Simulation summary

r²SCAN+D3(BJ)-ATM run on Ti2Rh9Zn (P4/mmm), neutral Ti-on-Zn antisite, 48-atom cell, from the pure elements finished: defect formation enthalpy ΔH_f = -2.19 eV
DFT-PBEsol run on TiVSn2S8 (C2/m), neutral V interstitial, 24-atom cell, from the pure elements finished: defect formation enthalpy ΔH_f = -1.12 eV